Simulation summary

With PBEsol at r2SCAN's lattice, we obtain for a nearest-neighbor C_Si–Ni_i pair in diamond cubic elemental silicon (Cs geometry, charge q = 0) (remark: further local modes may be missing) a ⟨d(C–Si)⟩ (defect C, 4 neighbors, 64-site cell, 1 k-point) of 1.998 angstrom.